Calculated properties

When thermal atomic layer deposition of RhSi from cyclopentadienylrhodium dicarbonyl and then SiH4 on the silicon-terminated RhSi(011) surface (MnP structure, b < a < c) (doses: 10 Pa for 2 s then 100 Pa for 10 s, with 5 s purges) is calculated with a mean-field microkinetic model on RPBE//rev-vdW-DF2 (worse than guessing on published processes) (remark: this model missed its lab check; the model has no sink for the precursor's carbon, so any that stays limits growth; no growth of RhSi, with solid C favoured; that may be false, as this functional puts deposition too far uphill; not yet steady), the net Rh growth per cycle at 400 °C is 0.024 atoms/nm² and the net Si growth per cycle at 400 °C is 0.032 atoms/nm². When thermal ALD Rh on Rh(211), pulse sequence [RhCl(PF3)2]2 → NH3 (doses: 10 Pa for 2 s then 100 Pa for 10 s, with 5 s purges) is calculated with a mean-field microkinetic model on RPBE//rev-vdW-DF2 (worse than guessing on published processes) (remark: this model missed its lab check; every site acts as a step edge in the model; no growth of Rh; that may be false, as this functional puts deposition too far uphill; not yet steady), the net Rh growth per cycle at 100 °C is 0.025 atoms/nm².